Computed values

| compound | symmetry | functional | atomic volume [Å^3/atom] |
|---|---|---|---|
| Rb₂MnVF₆ | P6̄m2 | r2SCAN+U | 16 |